HSE06 gives the Ni_Al defect in wurtzite AlN (P6_3mc, #186) (charge -1, spin 1, about Cs symmetry, nucleus: Al with 4 N at 1.83 to 1.91 Å, 3.13 Å from the atom with the most spin, mean of 2 alike) a quadrupole coupling eQVzz/h of ²⁷Al of -5.01 MHz, a field-gradient asymmetry η of 0.31 and a net spin on the atom (in its Voronoi cell) of 0.000 electrons.